Calculated properties

## Ru [#194], ordered alloy with Ti on 1 of 16 Ru sites, neutral Ru15Ti cell of symmetry P-6m2
DFT (PBEsol) results
mean lattice constant a (of the host's cell): 2.694 Å
mean lattice constant c (of the host's cell): 4.270 Å